Calculated properties

| compound | system | method | remark | result |
|---|---|---|---|---|
| amorphous SiO2 surface bearing 4.1 OH groups per nm² | reaction [C2H3O2]* + Mo(cht)(CO)3 → [C2H3O2]Mo(cht)(CO)2* + CO (Mo(cht)(CO)3 = tricarbonyl(cycloheptatriene)molybdenum) at a full inhibitor layer of acetic acid (bound by AcOH + OH* → C2H3O2* + H2O; 3.4 per nm²), supercell area 1.45 nm², p_gas = 10 Pa | transition-state theory on ωB97M-V//r2SCAN+rVV10 | not checked against measurements; an unconfirmed saddle; one patch of a glass that a learned potential made; the slab has a lower form; with estimated vibrations | base-10 logarithm of the per-site net rate in s⁻¹ at 150 °C, assuming no competing reactions -10.4; base-10 logarithm of the per-site net rate in s⁻¹ at 250 °C, assuming no competing reactions -8.6; base-10 logarithm of the per-site net rate in s⁻¹ at 350 °C, assuming no competing reactions -7.3 |
| bare W(110) | reaction [C5H7O2]* + MoOF4 → F* + [C5H7O2]MoOF3* at a full inhibitor layer of acetylacetone (enol) (bound by Hacac → C5H7O2* + ½ H2; 2.7 per nm²), 1.48 nm² cell, gas at 10 Pa | transition-state theory on rev-vdW-DF2//r2SCAN+rVV10 | not checked against measurements; an unconfirmed saddle; the adsorbed precursor is ionized, so this holds only at about one per cell; the product can fall back, so it assumes a further step that takes 1 s; with estimated vibrations | base-10 logarithm of the per-site net rate in s⁻¹ at 250 °C, assuming no competing reactions -15.1; base-10 logarithm of the per-site net rate in s⁻¹ at 400 °C, assuming no competing reactions -14.8; base-10 logarithm of the per-site net rate in s⁻¹ at 550 °C, assuming no competing reactions -14.6 |